DFT results

When trigonal B$_4$P$_2$BiSb in #156 is calculated with HSE06 (remark: doubtful: it includes the strain energy of another functional's geometry), the formation enthalpy is 0.27 eV/atom.